Crystal & Space group & System & Functional & Mean nearest-neighbour (NN) spacing [Å] & Geometric slab thickness excluding atomic radii [Å] & Minimum interatomic distance [Å] \\
\hline
plattnerite (PbO$_{2}$) & - & (100) slab, 5.0 Å film & r2SCAN meta-GGA & 2.129 & 4.628 & 2.124 \\
tetragonal YOCl & P4/nmm & (100) surface, 7.7 Å film & r2SCAN meta-GGA & 2.415 & 6.673 & 2.188 \\